tetragonal La5Cu4P4O4Cl2 (space group I4/mmm), point defect P(Cl)^0, 38-atom supercell, referenced to the pure elements
functional: r²SCAN+SOC
remark: doubtful: it includes the strain energy of another functional's geometry
E_f: 5.99 eV